DFT (r2SCAN) gives Mg on Sc's site next to interstitial H in cubic Sc2O3 (Ia-3) (charge 0, C1 symmetry, atom: the defect's Mg, with 1 H and 6 O as neighbours) an on-site force constant (stiffest axis, with all other atoms held) of 11.3 eV/Å², an on-site force constant (middle axis, with all other atoms held) of 9.92 eV/Å² and an on-site force constant (softest axis, with all other atoms held) of 8.50 eV/Å².
DFT (r2SCAN) predicts that Si on Hf's site next to interstitial O in HfZrO4 (Pc) (polar orthorhombic phase, Hf and Zr in alternate (001) planes, charge +2, at a 4-fold site of O, C1 symmetry, atom: the defect's Si, with 4 O as neighbours) has an on-site force constant (stiffest axis, with all other atoms held) of 46.3 eV/Å², an on-site force constant (middle axis, with all other atoms held) of 37.1 eV/Å² and an on-site force constant (softest axis, with all other atoms held) of 27.2 eV/Å².
DFT (r2SCAN) predicts that a Si_In-Al_In pair in cubic indium(III) oxide (charge +1, C1 symmetry, atom: the defect's Al, with 5 O as neighbours) (remark: the structure may be metastable in r2SCAN; the defect has a further local mode, which wasn't calculated) has an on-site force constant (stiffest axis, with all other atoms held) of 19.2 eV/Å², an on-site force constant (middle axis, with all other atoms held) of 17.1 eV/Å² and an on-site force constant (softest axis, with all other atoms held) of 12.2 eV/Å².
DFT (r2SCAN) predicts that a N_O-Mg_Al pair in alpha-aluminum oxide (charge +3, C1 symmetry, atom: the defect's N, with 2 O and 1 Mg as neighbours) has an on-site force constant (stiffest axis, with all other atoms held) of 44.9 eV/Å², an on-site force constant (middle axis, with all other atoms held) of 28.8 eV/Å² and an on-site force constant (softest axis, with all other atoms held) of 8.06 eV/Å².
DFT (r2SCAN) predicts that a V_Mg-B_Mg pair in magnesium oxide (charge -1, Cs symmetry, atom: the defect's B, with 3 O and 2 Mg as neighbours) has an on-site force constant (stiffest axis, with all other atoms held) of 49.7 eV/Å², an on-site force constant (middle axis, with all other atoms held) of 32.1 eV/Å² and an on-site force constant (softest axis, with all other atoms held) of 15.6 eV/Å².
DFT (r2SCAN) predicts that a Hᵢ-V_In pair in CuAu-I ordered In₀.₅Ga₀.₅As (In and Ga in alternate (001) planes (the real alloy is mostly random), charge -2, Cs symmetry, atom: the defect's H, with 1 As as neighbours) has an on-site force constant (stiffest axis, with all other atoms held) of 17.0 eV/Å², an on-site force constant (middle axis, with all other atoms held) of 1.22 eV/Å², an on-site force constant (softest axis, with all other atoms held) of 0.90 eV/Å² and a harmonic zero-point energy with H less that with D of 58 meV.
DFT (r2SCAN) predicts that an Oᵢ-Al_Si pair in 4H-silicon carbide (P6₃mc) (4H polytype, charge +1, Cs symmetry, atom: the defect's O, with 1 C, 1 Si and 1 Al as neighbours) has an on-site force constant (stiffest axis, with all other atoms held) of 47.0 eV/Å², an on-site force constant (middle axis, with all other atoms held) of 19.1 eV/Å² and an on-site force constant (softest axis, with all other atoms held) of 5.15 eV/Å².
DFT (r2SCAN) gives Oᵢ in indium phosphide (charge 0, C1 but nearly Cs symmetry, atom: the defect's O, with 1 P and 1 In as neighbours) (remark: the defect has a further local mode, which wasn't calculated) an on-site force constant (stiffest axis, with all other atoms held) of 41.2 eV/Å², an on-site force constant (middle axis, with all other atoms held) of 4.48 eV/Å² and an on-site force constant (softest axis, with all other atoms held) of 0.81 eV/Å².
DFT (r2SCAN) predicts that a Sn_C-N_C pair in carbon (Fd-3m) (charge 0, Cs symmetry, atom: the defect's N, with 2 C and 1 Sn as neighbours) has an on-site force constant (stiffest axis, with all other atoms held) of 59.2 eV/Å², an on-site force constant (middle axis, with all other atoms held) of 55.2 eV/Å² and an on-site force constant (softest axis, with all other atoms held) of 23.6 eV/Å².
DFT (r2SCAN) predicts that a Zn_Ga-S_N pair in gallium nitride (charge 0, Cs symmetry, atom: the defect's S, with 3 Ga and 1 Zn as neighbours) has an on-site force constant (stiffest axis, with all other atoms held) of 17.8 eV/Å², an on-site force constant (middle axis, with all other atoms held) of 17.4 eV/Å² and an on-site force constant (softest axis, with all other atoms held) of 14.6 eV/Å².
DFT (r2SCAN) predicts that a Ta_Hf-C_O pair in ferroelectric orthorhombic hafnia (charge -3, at a 4-fold site of O, C1 symmetry, atom: the defect's C, with 1 Ta, 3 Hf and 1 O as neighbours) has an on-site force constant (stiffest axis, with all other atoms held) of 30.1 eV/Å², an on-site force constant (middle axis, with all other atoms held) of 20.4 eV/Å² and an on-site force constant (softest axis, with all other atoms held) of 18.3 eV/Å².
DFT (r2SCAN) gives a Nᵢ-Nᵢ pair in aluminum nitride (charge 0, C1 symmetry, atom: one of the defect's two N, with 1 N and 3 Al as neighbours) an on-site force constant (stiffest axis, with all other atoms held) of 66.6 eV/Å², an on-site force constant (middle axis, with all other atoms held) of 34.7 eV/Å² and an on-site force constant (softest axis, with all other atoms held) of 9.68 eV/Å².
DFT (r2SCAN) predicts that a C_O-C_O pair in monoclinic gallium(III) oxide (charge +1, at a 3-fold site of O, Ci symmetry, atom: the other of the defect's two C, with 1 C and 2 Ga as neighbours) has an on-site force constant (stiffest axis, with all other atoms held) of 61.9 eV/Å², an on-site force constant (middle axis, with all other atoms held) of 15.7 eV/Å² and an on-site force constant (softest axis, with all other atoms held) of 7.20 eV/Å².
DFT (r2SCAN) predicts that N on S's site next to O on S's site in 2H-MoS2 (P63/mmc) (2H polytype, at the measured lattice, charge -1, C3v symmetry, atom: the defect's O, with 3 Mo and 1 N as neighbours) has an on-site force constant (stiffest axis, with all other atoms held) of 20.1 eV/Å², an on-site force constant (middle axis, with all other atoms held) of 10.9 eV/Å² and an on-site force constant (softest axis, with all other atoms held) of 10.8 eV/Å².
DFT (r2SCAN) gives a Hᵢ-C_B pair in c-boron nitride (charge -2, C1 but nearly Cs symmetry, atom: the defect's H, with 1 C as neighbours) an on-site force constant (stiffest axis, with all other atoms held) of 43.0 eV/Å², an on-site force constant (middle axis, with all other atoms held) of 9.18 eV/Å², an on-site force constant (softest axis, with all other atoms held) of 6.96 eV/Å² and a harmonic zero-point energy with H less that with D of 113 meV.
DFT (r2SCAN) gives an O_P-Mg_Ga pair in gallium phosphide (charge -1, Cs symmetry, atom: the defect's Mg, with 1 O and 3 P as neighbours) an on-site force constant (stiffest axis, with all other atoms held) of 10.2 eV/Å², an on-site force constant (middle axis, with all other atoms held) of 6.22 eV/Å² and an on-site force constant (softest axis, with all other atoms held) of 5.38 eV/Å².
DFT (r2SCAN) gives Na on Zn's site next to S on O's site in wurtzite ZnO (P63mc) (charge +1, C1 symmetry, atom: the defect's S, with 1 O, 2 Zn and 1 Na as neighbours) an on-site force constant (stiffest axis, with all other atoms held) of 18.4 eV/Å², an on-site force constant (middle axis, with all other atoms held) of 11.2 eV/Å² and an on-site force constant (softest axis, with all other atoms held) of 8.61 eV/Å².
DFT (r2SCAN) gives Be on B's site next to interstitial H in cubic BAs (F-43m) (charge 0, Cs symmetry, atom: the defect's Be, with 1 H and 4 As as neighbours) an on-site force constant (stiffest axis, with all other atoms held) of 18.9 eV/Å², an on-site force constant (middle axis, with all other atoms held) of 16.5 eV/Å² and an on-site force constant (softest axis, with all other atoms held) of 6.78 eV/Å².
DFT (r2SCAN) gives a Si_Y-F_O pair in cubic yttria (charge +2, C1 symmetry, atom: the defect's Si, with 4 O as neighbours) an on-site force constant (stiffest axis, with all other atoms held) of 37.1 eV/Å², an on-site force constant (middle axis, with all other atoms held) of 35.7 eV/Å² and an on-site force constant (softest axis, with all other atoms held) of 31.7 eV/Å².
DFT (r2SCAN) predicts that a Hᵢ-Sr_La pair in A-type lanthana (charge 0, C1 symmetry, atom: the defect's H, with 1 O, 1 Sr and 2 La as neighbours) has an on-site force constant (stiffest axis, with all other atoms held) of 43.0 eV/Å², an on-site force constant (middle axis, with all other atoms held) of 4.67 eV/Å², an on-site force constant (softest axis, with all other atoms held) of 1.05 eV/Å² and a harmonic zero-point energy with H less that with D of 89 meV.